First-principles data

crystal & system & theory & remark & result \\
\hline
N in place of Si at the interface of NiSi(212) on Si(001) & 1.69×10¹⁴ per cm² & r²SCAN & another sort of site lies lower; the contact is strongly strained; the reference site may not be converged; an idealized interface; this method failed its lab check & segregation energy (from the interior of Si) -1.34 eV; segregation energy (from the interior of NiSi) -2.90 eV; partition energy (inside NiSi less inside Si) 1.57 eV \\
HoRh(111) (Pm-3m)/B6O(0001) (R-3m) junction & - & r2SCAN+rVV10 & this method failed a lab check: work of separation & work of separation 3.95 J/m² \\
gallium replacing silicon at the interface between TiSi(010) and Si(110) & 1.59×10¹⁴ atoms/cm² & r²SCAN & the contact is strongly strained; the reference site may not be converged; an idealized interface; this method failed its lab check & segregation energy (from the interior of Si) -1.21 eV; segregation energy (from the interior of TiSi) -1.09 eV; partition energy (inside TiSi less inside Si) -0.12 eV \\
Mo2GaC(0001) (P63/mmc)/Hf3Ge(110) (P42/n) junction & - & r2SCAN+rVV10 & - & work of separation 5.08 J/m²; shortest distance across 2.71 Å; contact potential 0.78 eV \\
interface between Ag and InAs(001) & - & r2SCAN with HSE06 band edges & this method failed a lab check: a barrier's change between two contacts on one III–V crystal; this method failed a lab check: a barrier's change between two nitrides or other such compounds on Si or Ge & electron barrier -0.36 eV; hole barrier 0.61 eV \\
interface between Sc and CdZnTe2(110) & - & r2SCAN with HSE06 band edges & this method failed a lab check: a barrier's change between two contacts on one III–V crystal; this method failed a lab check: a barrier's change between two nitrides or other such compounds on Si or Ge & electron barrier 0.22 eV; hole barrier 1.26 eV \\
B13C2(01-12) (R-3m) deposited on GaN(11-20) (P63mc) & - & r2SCAN+rVV10 with HSE06 band edges & this method failed a lab check: a barrier's change between two metals on one substrate & electron barrier 1.16 eV; hole barrier 2.04 eV \\
SnTi/amorphous HfO2 stack & - & r2SCAN with HSE06 band edges & a learned potential made the glass; doubtful & hole barrier 4.10 eV \\
Mo(110) bonded to Nb-terminated NbB2(0001) (aluminium diboride structure) & - & r2SCAN+rVV10 & - & spacing 2.40 Å \\
Zn3Mo2O9(10-2) (P21/m)/Zr3GeO8(001) (I-42m) junction & - & r2SCAN+rVV10 & - & work of separation 1.02 J/m²; shortest distance across 2.00 Å; interface dipole 0.20 eV \\
MgMoN2(0001) (P63/mmc)/Ca2SnO4(010) (Pbam) junction & - & r2SCAN+rVV10 & - & work of separation 2.54 J/m²; shortest distance across 1.97 Å; interface dipole 0.72 eV \\
P63mc GaN(10-10) on C2/m As2Te3(100) & - & r2SCAN+rVV10 with HSE06 band edges & - & valence offset (film less substrate) -0.88 eV; conduction offset (film less substrate) 1.66 eV \\
PtSSe on WSeS & - & r2SCAN+rVV10 with HSE06 band edges & - & electron barrier from the lower sheet into the upper 0.088 eV \\
bilayer NbFeTe3 & - & r2SCAN+rVV10 & this method failed a lab check: work of separation & work of separation 0.338 J/m² \\
interface between HfIr3 and diamond(001) & - & r2SCAN with HSE06 band edges & this method failed its lab check & electron barrier 4.35 eV; hole barrier 0.95 eV \\
ZrN on SiGe(110) & - & r²SCAN & - & interface energy 1.65 J/m² \\
In(101) bonded to LaOCl(001) (matlockite structure) & - & r2SCAN+rVV10 with HSE06 band edges & - & electron barrier 1.39 eV \\
interface between YSb and Si(110) & - & r²SCAN & - & interface energy 1.02 J/m² \\
largely disordered Be3Mg/amorphous Al2O3 stack, interfacial oxygen 7 nm⁻² & - & r2SCAN with HSE06 band edges & a learned potential made the glass; doubtful & hole barrier 5.143 eV \\
CdGeAs2(110) (I-42d)/MoS2(0001) (P63/mmc) junction & - & r2SCAN+rVV10 & - & work of separation 0.26 J/m²; shortest distance across 3.18 Å; interface dipole -0.13 eV \\
NiB(010) (Cmcm) deposited on AlNbO4(001) (C2/m) & - & r2SCAN+rVV10 with HSE06 band edges & this method failed a lab check: a barrier's change between two metals on one substrate & electron barrier 1.04 eV; hole barrier 4.07 eV \\
AgMg(110) bonded to OsB2(110) (ruthenium diboride structure) & - & r2SCAN+rVV10 & - & work of separation 2.69 J/m²; work of adhesion (at most twice the metal's surface energy) 2.18 J/m²; contact angle 0 degrees; spacing 1.94 Å \\
interface between EuSi2 and diamond(111) & - & r²SCAN & - & interface energy 3.21 J/m² \\
largely disordered NbTl/amorphous ZrO2 stack, interfacial oxygen 4.5 nm⁻² & - & r²SCAN & a learned potential made the glass; this method failed its lab check & effective work function 4.082 eV \\